{"compound": "amorphous InGaZnO4 of low density (5.53 g/cm³)", "system": "Ga atom (bonded to 4 O; 3.43 Å from the defect) at interstitial H (charge -1; as H on metal; nearest metals In at 1.7 Å, Ga at 2.9 Å, In at 2.9 Å, Ga at 3.4 Å and Ga at 3.5 Å)", "method": "HSE06 on r2SCAN geometries", "remark": "such values missed their lab check; a learned potential made the glass; usually not the lowest form at this charge; includes a lasting rearrangement of the glass; the sign means little, as η is near 1", "⁷¹Ga QCC (C_Q) [MHz]": 16.4}